compound & symmetry & system & theory & remark & result \\
\hline
Br-substituted hydroxylated α-Al2O3(0001), initially 15.3 bridging OH per nm², with 5.1 per nm² of them replaced by Br & - & removal of one surface atom as AlBr3(g), A = 1.37 nm² per surface cell & rev-vdW-DF2//r²SCAN+rVV10 & not checked against measurements; a rebuilt layer, which a real surface needn't reach; an upper bound & ΔE_rem (minimum over sites found, any ligands supplied by the surface) 2.30 eV \\
WO3 & P2_1/c & zinc-on-tungsten substitution (Zn_W) & DFT-r2SCAN & this charge state isn't settled & minimum Zn–O interatomic distance in charge state +1 1.86 Å; displacement of Zn from the lattice site in charge state +1 0.80 Å; minimum Zn–O interatomic distance in charge state 0 1.86 Å; displacement of Zn from the lattice site in charge state 0 0.65 Å; minimum Zn–O interatomic distance in charge state -1 1.91 Å; displacement of Zn from the lattice site in charge state -1 0.54 Å \\